DFT results

transition-state theory on HSE06-D3(BJ)//r2SCAN+rVV10 gives HfCl4 adsorbed on a full inhibitor layer of trimethoxy(propyl)silane (bound by Si(nPr)(OMe)3 + H* → SiC5H13O2* + CH4O; 2.3 per nm²), less one molecule per cell, on hydroxylated m-ZrO₂(1̄11) slab carrying 4.5 bridging OH per nm² (cell footprint 1.33 nm², gas pressure set to 10 Pa) (remark: not checked against measurements; with estimated vibrations) a common logarithm of the fraction of sites occupied by the intact molecule at equilibrium at 250 °C, disregarding reactions of 0.0.
LDA on r2SCAN+rVV10 geometries predicts that Nb_Ti at the 180° domain wall parallel to (100) in the tetragonal phase of PbTiO₃ (epitaxially strained to SrTiO₃ (a and b fixed), charge state q = +1, defect at fractional coordinates (0.5, 0.5, 0.5) of the non-polar parent cell, one defect per 65 Å² of wall, planar wall motion) (remark: not checked against measurements; may not be converged with the cell's length) has a total barrier to moving the same area of domain wall with no defect present of 0.360 eV.
optB86b-vdW on r2SCAN geometries gives dissolved Co in dititanium nitride (Ti₂N) (P4₂/mnm, No. 136) (element-rich limits at μ_i = μ_i(pure element) or where a vacancy formation energy reaches zero, other compounds neglected) (remark: not checked against measurements) an activation energy for interstitial diffusion at equilibrium under Ti-rich conditions, referenced to the most stable site of 1.22 eV and an activation energy for interstitial diffusion at equilibrium under N-rich conditions, referenced to the most stable site of 2.77 eV.
optB88-vdW//r2SCAN+rVV10 gives the reaction C2H2N3* + H2O → triazole + OH* at a full inhibitor layer of 1,2,4-triazole (bound by triazole + OH* → C2H2N3* + H2O; 3.4 per nm²) on amorphous SiO₂ with 4.1 OH/nm² (1.45 nm² periodic slab model) (remark: r2SCAN+rVV10 missed its lab check on layers' densities and losses; one patch of a glass that a learned potential made; the slab has a lower form) a reaction barrier from the adsorbed state of 0.29 eV, a TS energy relative to separated reactants of -0.33 eV, a reaction energy to the adsorbed products, relative to the separated reactants of -1.03 eV, an energy of the separated products relative to the separated reactants of -0.26 eV and a reaction energy for desorption of the gaseous product of 0.77 eV.
ωB97M-V//ωB97X-D3(BJ) gives gaseous MoCl3(NCMe)2 (name: bis(acetonitrile)trichloromolybdenum) a ground-state spin multiplicity (2S + 1) of 4.
PBEsol ΔSCF on r2SCAN+rVV10 geometries predicts that an Al atom (in AlCl2; bonded to 2 Cl, and to 2 F of the surface) of reacted AlCl3 (split into AlCl2F (with F from the slab, on F) and Cl (on Si)) on 2×1-reconstructed Si(100) slab with both atoms of every dimer singly F-terminated (adsorption density 0.85 nm⁻²) (remark: not checked against measurements; other products may be lower) has an E_B(Al 2p3/2) − E_B(Al 2p3/2 of Al bonded to 3 Cl in gas-phase AlCl₃) of -1.31 eV.
r2SCAN gives β-phase Ga₂O₃ (C2/m) doped on Ga sites to Al/(Al + Ga) = 1.67 at.% (6.3×10²⁰ Al atoms/cm³) (periodically repeated neutral dopants, site with 6 O neighbors and point symmetry m, r2SCAN lattice constants of the pristine host, no SOC) (remark: the same calculation in HSE06 missed its lab check; another form is close in energy, and other methods may prefer it) a calculated doping-induced band gap change between the host-like band edges of 0.010 eV.
r2SCAN ΔSCF on HSE06 geometries predicts that an O atom (bonded to 2 Si at 1.62 to 1.64 Å with an angle of 132°; 3.4 Å from the defect's centre; 1.6 Å into the Si from the interface) at a Si dangling bond (backed by three Si, a model of the Pb1 centre) (charge 0; spin moment 1 μB; 1.1 Å into the Si from the interface) in a stack of SiO₂-covered Si(001) (model #3) (remark: atoms' shifts narrowly missed their lab check; one small model of the interface; the mean of any spin-split line; includes this model's interface dipole) has an O 1s binding energy shift relative to the average inside the defect-free amorphous SiO₂ of -1.65 eV.
r2SCAN+rVV10 predicts that In single atom on pristine GaS monolayer, free-standing (at the saddle point for penetration through the sheet) has a d_⊥ from the sheet mid-plane of 0.00 angstrom, a Q_B(In) of 0.46 e, a Hirshfeld spin population of In, N↑ − N↓ of 0.25 μ_B, a net spin magnetization of 1 μ_B, a minimum In–S distance of 2.57 angstrom and a minimum In–Ga distance of 2.65 angstrom.
HSE06 predicts that L12 Al3Lu (Pm-3m) (remark: not checked against measurements) has a specific Sharvin conductance, (001) plane of 0.577 ×10¹⁵ S/m², a specific Sharvin conductance, (110) plane of 0.571 ×10¹⁵ S/m², a specific Sharvin conductance, (111) plane of 0.546 ×10¹⁵ S/m² and a direction-averaged specific Sharvin conductance of 0.568 ×10¹⁵ S/m².
PBEsol predicts that wurtzite-structure GaN with an overall cation-site Sc fraction of 33.3% and the dopants placed only in every other basal plane (no applied stress or strain, modeled with a Ga₃₂Sc₁₆N₄₈ cell) (remark: not checked against measurements) has a longitudinal sound velocity v_33^D of 7.17 km s⁻¹.
HSE06 on r2SCAN geometries gives a Ga atom (bonded to 4 O; 3.24 Å from the defect) at an O vacancy holding one H (charge +1; as H on metal; the missing O was bonded to 1 In and 2 Ga; nearest metals Ga at 1.8 Å, Ga at 2.2 Å, In at 2.3 Å, In at 3.2 Å and Ga at 3.2 Å) in amorphous In-Ga oxide (In:Ga = 3:1) (remark: such values missed their lab check; a learned potential made the glass) a C_Q(⁷¹Ga) of 21.0 MHz.
r2SCAN-D4//ωB97X-D3(BJ) gives the gas-phase dissociation BH(OMe) → B(OMe) + H (remark: not checked against measurements) an energy required to break the bond at T = 0 K of 2.63 eV.
a collision-limit estimate on r2SCAN-D4//PBE0-D3(BJ) gives the gas-phase reaction ZrCl3(OtBu) → ZrCl3 + OtBu (remark: not checked against measurements) a log₁₀ of the upper-bound high-pressure-limit rate coefficient in s⁻¹ at 200 °C of -34.4, a log₁₀ of the upper-bound high-pressure-limit rate coefficient in s⁻¹ at 300 °C of -25.1 and a log₁₀ of the upper-bound high-pressure-limit rate coefficient in s⁻¹ at 400 °C of -18.5.
HSE06 predicts that Ge-doped wurtzite AlN with Ge on 12.5% of cation sites and charge-compensating vacancies on 4.17% of cation sites (σ = 0, single SQS configuration, Al₄₀Ge₆N₄₈) (remark: the same calculation in r2SCAN+rVV10 missed its lab check) has a k_t^2 of 6.8 %.
r2SCAN on HSE06 geometries predicts that Si on In's site next to interstitial O in bixbyite In2O3 (Ia-3) (charge +2, spin 1/2, on the In site with 6 O at a mean 2.19 Å, about C1 symmetry, nucleus: In with 6 O at 2.10 to 2.31 Å, 3.22 Å from the atom with the most spin) has an e²Qq/h of ¹¹⁵In of 190 MHz and a local spin population from Voronoi analysis of 0.001 electrons.
collision-limit rate theory on ωB97M-V//ωB97X-D3(BJ) predicts that the gas-phase silylation reaction ScBr₃ + SiH₂Cl₂ → Sc(SiHCl₂)Br₂ + HBr (remark: not checked against measurements; no saddle was found, and the real rate may be far lower) has a log10 P_rxn per collision (upper limit, 100 °C, high-P limit) of -21.3, a log10 P_rxn per collision (upper limit, 200 °C, high-P limit) of -16.9, a log10 P_rxn per collision (upper limit, 300 °C, high-P limit) of -14.0 and a log10 P_rxn per collision (upper limit, 400 °C, high-P limit) of -11.9.
binary-encounter-Bethe (BEB) theory on Hartree-Fock orbitals with an ωB97M-V threshold gives gaseous HfF3 (name: hafnium trifluoride) (remark: not checked against measurements; Hartree-Fock's electronic state may differ from DFT's) a maximum total EI cross section of 6.42 Å² and an incident electron energy at maximum ionization cross section of 108 eV.
r2SCAN gives In₂O₃ (Ia-3) at a substitutional Sc doping level of 1.9×10²¹/cm³ (6.25% of In positions) (periodically repeated neutral dopants, site with 6 O neighbors and point symmetry 2, r2SCAN lattice constants of the pristine host, no SOC) (remark: the same calculation in HSE06 missed its lab check; another form is close in energy, and other methods may prefer it) a calculated doping-induced band gap change between the host-like band edges of 0.196 eV.
HSE06 on r2SCAN geometries predicts that an In atom (bonded to 6 O; 3.19 Å from the defect) at an O vacancy holding one H (charge +1; as H on metal; the missing O was bonded to 1 In and 3 Zn; nearest metals Zn at 2.0 Å, Zn at 2.1 Å, Zn at 2.4 Å, In at 2.5 Å and In at 3.0 Å) in a-InGaZnO (In:Ga:Zn = 3:1:1) (remark: such values missed their lab check, which had only other elements; a learned potential made the glass) has a ¹¹⁵In NMR quadrupolar coupling parameter C_Q of -351 MHz.
r2SCAN predicts that a B–C defect pair (B_Al–C_N) in aluminum nitride (AlN) (ground-state structure at each charge state q) (remark: not checked against measurements) has a relaxation volume ΔV_rel of the -1 charge state, Fermi energy at the valence band edge of -5.7 Å^3, a relaxation volume at charge -1, Fermi level at the bottom of the conduction band of -12.4 Å^3, a change in formation energy per unit tensile biaxial strain in the (001) plane for charge state -1 with the Fermi level at the valence band maximum of -1 meV/%, a rate of change of the formation energy with uniaxial-stress tensile strain along [100], q = -1, Fermi energy at the valence band edge, lowest value over orientations of -3 meV/% and an upper limit over orientations of the formation energy vs. tensile strain slope, uniaxial stress along [100], charge -1, Fermi energy at the valence band edge of 6 meV/%.
transition-state theory on optB88-vdW//r2SCAN+rVV10 (no better than guessing on published processes) gives the initial uptake of bis(ethylcyclopentadienyl)ruthenium with no inhibitor on OH-terminated Cu₂O(100) (5.6 bridging groups per nm², a model for native Cu oxide) relative to methyl-terminated amorphous SiO₂ (2.8 Si-CH₃ and 1.4 OH per nm², a model for SiOCH) (p_precursor = 10 Pa) (remark: r2SCAN+rVV10 missed its lab check on sticking probabilities; first steps on ideal surfaces, not a film's selectivity; one patch of a glass that a learned potential made; the limits are for a further step that takes 1 s or no time; the slab may have a lower form; this approach missed its lab check on selectivity; uptake on SiOCH may be too high; uptake on oxidised Cu may be too high) a lower end of the estimated range of log10 of the oxidised Cu versus SiOCH uptake-rate ratio at 150 °C of 4.8 and a log10(r_ox-Cu/r_SiOCH) upper bound (150 °C) of 8.5.
PBEsol + Boltzmann transport with a constant mean free path predicts that B₄MgOs₃ (Cmcm, No. 63) (r2SCAN-optimized geometry with lattice parameters a < c < b) (remark: the same calculation in r2SCAN missed its lab check; so anisotropic that a polycrystal's value can lie far from the mean) has a weak-field ordinary Hall coefficient at 295 K with the magnetic field along the a axis of -3.10 ×10⁻¹⁰ m³/C, a 295 K ordinary Hall coeff. (low field, B along b, − for electrons, + for holes) of 2.04 ×10⁻¹⁰ m³/C, an initial slope dρ_H/dB of the ordinary Hall resistivity at 295 K for B ∥ c (negative if electron-like) of -0.239 ×10⁻¹⁰ m³/C and an orientationally averaged weak-field ordinary Hall coefficient at 295 K of -0.431 ×10⁻¹⁰ m³/C.
HSE06-D3(BJ)//r2SCAN+rVV10 predicts that SiH4 adsorbed on amorphous HfO₂ with 6.7 OH/nm² (1.19 nm² periodic slab model) (remark: not checked against measurements; one patch of a glass that a learned potential made) has an E_ads of the molecule (negative = bound) of -0.51 eV.